## Tm6ReO12 (R-3), (14-50) surface, ending in Tm2O2 (out of Tm6ReO8) over 2 O, Tm4ReO6 (out of Tm6ReO8) and 2 O
r2SCAN results
remark: 4f levels left out
calculated Eg,surf: 0.15 eV

## α-rhombohedral boron(0001) surface, B-terminated, with B and B beneath
r2SCAN results
calculated Eg,surf: 0.00 eV

## columbite-type zinc metavanadate(110) surface, O-terminated, with O and V beneath
r2SCAN results
calculated Eg,surf: 1.81 eV

## ordered Mg0.4Cd0.2Zn0.4Te(1110) surface (I-4m2, No. 119), Mg2CdZn2Te5-terminated, with Mg2CdZn2Te5 beneath
r2SCAN+rVV10 results
calculated Eg,surf: 1.91 eV

## ordered Ga0.75Al0.25P(001) surface (I-42m, No. 121), terminated by half a layer of Ga, with 2 P beneath
r2SCAN results
calculated Eg,surf: 1.24 eV

## tetradymite-type Sb2Te2Se (R-3m), (0001) surface, ending in Te over Sb
r2SCAN+rVV10 results
calculated Eg,surf: 0.19 eV

## pentafluorophenylsilver(110) surface (Cmcm, No. 63), F-terminated, with F, C, CF and C beneath
r2SCAN+rVV10 results
calculated Eg,surf: 3.15 eV

## In2SnTe(001) surface (I-42d, No. 122), terminated by half a layer of In, with SnTe beneath
r2SCAN+rVV10 results
calculated Eg,surf: 0.12 eV

## Mg2Al4Si5O18 (Cccm), (111) surface, ending in half a plane of O over O
r2SCAN results
calculated Eg,surf: 2.56 eV

## lithium chromium pyrophosphate(100) surface (P21, No. 4), O-terminated, with O beneath
r2SCAN+U results
calculated Eg,surf: 1.81 eV

## olivine LiMgAsO4(100) surface, Mg-terminated, with 2 O beneath
r2SCAN results
calculated Eg,surf: 4.15 eV

## Cu2SO4 (Fddd), (011) surface, ending in Cu over O
r2SCAN+rVV10 results
calculated Eg,surf: 1.56 eV

## BaLa2ZnS5(112) surface (I4/mcm, No. 140), terminated by half a layer of Zn2S2, with S beneath
r2SCAN results
calculated Eg,surf: 1.86 eV

## BaTeF6(010) surface (Fdd2, No. 43), F-terminated, with F beneath
r2SCAN results
calculated Eg,surf: 5.73 eV

## CaMn2P2(103) surface (I4/mmm, No. 139), Mn-terminated, with P beneath
r2SCAN results
calculated Eg,surf: 0.19 eV

## AgBiF4(110) surface (I41/amd, No. 141), terminated by 2 F, with AgBi beneath
r2SCAN results
calculated Eg,surf: 3.38 eV

## cadmium selenide(11-20) surface (P63mc, No. 186), CdSe-terminated, with CdSe beneath
r2SCAN+rVV10 results
calculated Eg,surf: 1.05 eV

## Mn2TiO6(10-11) surface (P-31m, No. 162), O-terminated, with O and Mn beneath
r2SCAN+U results
calculated Eg,surf: 1.50 eV

## beta-lead tellurite(100) surface, O-terminated, with O and Pb2Te2 beneath
r2SCAN results
calculated Eg,surf: 3.18 eV

## olivine-type magnesium thioaluminate(100) surface, Mg-terminated, with 2 S beneath
r2SCAN results
calculated Eg,surf: 3.26 eV

## CaLa2O4(100) surface (Pnma, No. 62), terminated by half a layer of Ca, with O beneath
r2SCAN results
calculated Eg,surf: 2.97 eV

## chondrodite Mg5Si2O8F2(10-2) surface, Mg-terminated, with F and O beneath
r2SCAN results
calculated Eg,surf: 4.43 eV

## BiSbTe3(001) surface (P2/m, No. 10), terminated by 2 Te, with BiSb beneath
r2SCAN+rVV10 results
calculated Eg,surf: 0.47 eV

## cobalt fluoride(110) surface (Fm-3m, No. 225), CoF2-terminated, with CoF2 beneath
r2SCAN+U results
calculated Eg,surf: 4.32 eV